First-principles data

DFT (r2SCAN) predicts that tetragonal TiTaMoAl (space group P4mm) has an electrical resistivity at 300 K of 35.8 micro-ohm cm. DFT (PBEsol) predicts that orthorhombic Al3P2N (space group Imm2) has a bulk modulus K of 110 GPa.